First-principles data

Q: What does HSE give for Ce on Zn's site in ZnInGaO4 in R3m?
A: The shortest Ce–O bond length, q = +2 is 2.08 angstrom, the Ce off-site displacement, q = +2 is 0.05 angstrom, the shortest Ce–O bond length, q = +1 is 2.19 angstrom and the Ce off-site displacement, q = +1 is 0.07 angstrom.

Task: estimate the r²SCAN result for Ce on Zr's site in HfZrO4 in P21 (an ordered alloy) (remark: this charge state isn't settled).
Answer: shortest Ce–O bond length, q = +1 2.12 angstrom and Ce off-site displacement, q = +1 0.10 angstrom

Q: What does DD-RSH-CAM give for aluminum-site cerium (Ce_Al) in corundum (Al₂O₃)?
A: The shortest Ce–O bond length, q = +2 is 2.04 angstrom, the Ce off-site displacement, q = +2 is 0.44 angstrom, the shortest Ce–O bond length, q = +1 is 2.05 angstrom, the Ce off-site displacement, q = +1 is 0.43 angstrom, the shortest Ce–O bond length, q = 0 is 2.12 angstrom and the Ce off-site displacement, q = 0 is 0.52 angstrom.

Task: estimate the DD-RSH-CAM result for silicon-site cerium (Ce_Si) in sinoite (N₂OSi₂).
Answer: shortest Ce–O bond length, q = 0 2.01 angstrom, Ce off-site displacement, q = 0 0.49 angstrom, shortest Ce–O bond length, q = -1 2.12 angstrom, Ce off-site displacement, q = -1 0.79 angstrom, shortest Ce–N bond length, q = -2 2.26 angstrom and Ce off-site displacement, q = -2 0.75 angstrom

Task: estimate the r²SCAN result for Ce on Ta's site in B-Ta2O5 in C2/c.
Answer: shortest Ce–O bond length, q = +1 2.07 angstrom, Ce off-site displacement, q = +1 0.42 angstrom, shortest Ce–O bond length, q = -2 2.15 angstrom and Ce off-site displacement, q = -2 0.17 angstrom